Calculated properties

Formula; Case; Functional; Remark; Dissociation energy at 0 K [eV]
gas-phase dissociation SnMeF2⁺ → SnMeF⁺ + F; -; ωB97M-V//ωB97X-D3(BJ); not checked against measurements; 3.89
gas-phase dissociation Zr(tBu)Cl3⁻ → ZrCl3⁻ + tBu; -; ωB97M-V//ωB97X-D3(BJ); "not checked against measurements; a ground state's spin is unsure"; 2.43
gas-phase dissociation BBr3(PMe3)⁺ → BBr2(PMe3) + Br⁺; -; ωB97M-V//ωB97X-D3(BJ); not checked against measurements; 6.79
F⁻ formation from gas-phase GeF2Br2⁻ by neutral loss of GeFBr2; -; ωB97M-V//ωB97X-D3(BJ); not checked against measurements; 3.84
gas-phase dissociation Fe(CO)3(NCMe)⁺ → Fe(CO)3 + MeCN⁺; NCMe: acetonitrile; ωB97M-V//ωB97X-D3(BJ); "not checked against measurements; a ground state's spin is unsure"; 7.19
Br⁺ loss from the rearranged gas-phase CrO2Br2⁺ ion to give CrO2Br; -; ωB97M-V//ωB97X-D3(BJ); "not checked against measurements; unsure, as CCSD(T) disagrees; the double hybrid and the other functionals disagree"; 3.16
gas-phase dissociation MoOCl(OiPr)⁺ → MoCl(OiPr) + O⁺; -; ωB97M-V//ωB97X-D3(BJ); not checked against measurements; 12.33
the gas-phase dissociation Pd(allyl)(NH2)⁻ → Pd(allyl)⁻ (rearranged) + NH2; -; ωB97M-V//ωB97X-D3(BJ); not checked against measurements; 2.67